[ωB97M-V//r2SCAN+rVV10] SiMe3Cl adsorbed on Si(100)-(2×1), with one Cl on each dimer atom, adsorbed without dissociation, 0.85/nm² (remark: not checked against measurements): ΔE_ads (negative means binding) = -0.34 eV
[r2SCAN+rVV10] W_6 cluster on a 1T-PtSe2 monolayer, most stable cluster geometry obtained, surface reaction not included (remark: this method missed its lab check; a larger cell may hold a lower, longer shape; includes a reaction with the surface; rests on an intact structure that is metastable against reacting with the surface): binding energy per atom relative to isolated adatoms (positive = bound) = -1.30 eV, reaction energy for cluster(N) → cluster(N−1) + isolated adatom, all adsorbed = 0.23 eV
[PBEsol] tetragonal (P42/nmc) Hf0.5Zr0.5O2:Ca with Ca at a cation-site fraction of 6.25% and compensating V_O at an O-site fraction of 3.12%, εxx = εyy = -2% referred to the polar phase's (111) plane, this phase's own lowest-energy orientation, one SQS realization, Hf15Zr15Ca2O62 (remark: not checked against measurements; the tetragonal cell is distorted, and is tetragonal only on average): shortest axis of the pseudocubic unit cell = 5.076 Å, intermediate pseudo-cubic cell parameter = 5.102 Å, length of the longest pseudocubic cell edge = 5.128 Å
[PBEsol] ZB GaN containing 6.25% boron (cation basis), fully relaxed, single Ga45B3N48 SQS (remark: not checked against measurements): energy difference from the wurtzite phase, E − E_wurtzite = 10.6 meV per formula unit